Computed values

LuScO₃ (space group P6₃/mmc), n-type conduction
functional: HSE06 with spin–orbit coupling
thermoelectric power at 300 K and a carrier density of 1e+18 cm⁻³: -627 uV/K
thermoelectric power at 300 K and a carrier density of 1e+19 cm⁻³: -429 uV/K
thermoelectric power at 300 K and a carrier density of 1e+20 cm⁻³: -232 uV/K
thermoelectric power at 300 K and a carrier density of 1e+21 cm⁻³: -56 uV/K